## Zr<sub>8</sub>C<sub>2</sub>O (C2/m)
r²SCAN results
σ<sub>abs</sub>/V for a small spherical nanoparticle in water at λ = 400–700 nm: 16 μm²/μm³
σ<sub>abs</sub>/V for a small spherical nanoparticle in water at λ = 700–1350 nm: 5.8 μm²/μm³

## W<sub>2</sub>Ru<sub>3</sub>Ga (P4/mmm)
r²SCAN results
formation energy from the elements: -0.1 eV per atom

## YPtAg (P-1)
r²SCAN results
calculated energy gap: 0.0 eV

## YMgAu<sub>4</sub>Ga<sub>2</sub> (R-3m)
r²SCAN results
G: 24.0 GPa
Young's modulus: 66.4 GPa
Poisson ratio: 0.39
ρ<sub>calc</sub>: 11.6 g cm⁻³
bulk modulus B: 93.0 GPa
universal anisotropic index: 1.7